InGa₂N₃ (R3) (biaxial ε_∥ = +2.4%, (0001) plane) was studied in PBE0@PBE, where its calculated E_gap equals 2.24 eV. Within r2SCAN+rVV10, Lu₃InN₄ (C2/c) is found to have a calculated E_gap of 1.37 eV. Within DFT (PBEsol), ZrSiC₂ (P6₃mc) is found to have a calculated E_gap of 0.80 eV. Measurements on HfO2 (phase not stated) find a band gap of 5.5 eV (bulk). Within hybrid DFT (HSE06), anatase HfO2 (I41/amd) is found to have a calculated E_gap of 6.12 eV. Within rVV10, GeBi₂Se₂Te₂ (R3̄m) (remark: doubtful: the gap is so narrow that the bands may be crossed or inverted) is found to have a calculated E_gap of 0.02 eV. When Ta2O5 (phase not stated) at ambient pressure is measured, the band gap is 3.9 eV. Within DFT (PBEsol), Ta₂O₅ (ditantalum pentoxide) (Pmmn) (pressure: 6 GPa) is found to have a calculated E_gap of 2.12 eV. Within RPBE, Pt₃Ni₃P₂ (P4̄m2) is found to have a calculated E_gap of 0.00 eV. Within DFT (PBEsol), KLiTa₂O₆ (R32) (pressure: 4.5 GPa) is found to have a calculated E_gap of 2.67 eV.